Simulation summary

r2SCAN+rVV10 run on orthorhombic FeMnTe₂ (space group Pmma) finished: site magnetic moment (max.) = 4.29 Bohr magnetons, saturation magnetization = 0.00 T, energy of the lowest non-ferromagnetic order relative to the ferromagnetic state = -149 meV per magnetic atom
r2SCAN meta-GGA run on tetragonal Ga₄Cr₂Lu (space group I4/mmm) finished: net spin moment = 0.00 Bohr magnetons per atom
r2SCAN meta-GGA run on hexagonal IrOs₃U₂ (space group P6₃/mmc) finished: net spin moment = 0.62 Bohr magnetons per atom
r2SCAN meta-GGA run on tetragonal Ga₂MoSi (space group P4/nmm) finished: heat of formation = -0.14 eV/atom
r2SCAN+rVV10 run on trigonal IrMgAs₂Se₆ (space group P3̄1m) finished: crystallographic density D_x = 6.09 g/cm³, energy relative to competing phases = 166 meV per atom, cohesive energy of the solid = 3.53 eV/atom, N(E_F) = 0.67 per eV per atom
r2SCAN meta-GGA run on monoclinic FeSi (space group C2/m), (010) surface plane finished: work function φ = 4.97 eV
r2SCAN+rVV10 run on trigonal CdSe (space group P3₂21) finished: calculated band gap E_g = 0.92 eV; vs expt.: CdSe (phase not stated): band gap = 1.74 eV (direct, approximate)
r2SCAN+rVV10 run on trigonal ordered CuTe₀.₂S₀.₈ (space group P3̄m1) finished: heat of formation = -0.23 eV/atom
r2SCAN+U run on MgMoO3 (space group Cmcm) finished: m_net per magnetic atom (spins free to rotate) = 0.00 Bohr magnetons
r2SCAN+U run on monoclinic Fe₂₁NaO₃₂ (space group C2) finished: site magnetic moment (max.) = 3.98 Bohr magnetons, saturation magnetization = 0.49 T, energy of the lowest non-ferromagnetic order relative to the ferromagnetic state = -270 meV per magnetic atom
r2SCAN meta-GGA run on trigonal Ta₃Fe₇O₁₈ (space group P312) finished: compression modulus = 162 GPa
r2SCAN meta-GGA run on orthorhombic GaInO (space group Pbca) finished: heat of formation = -1.14 eV/atom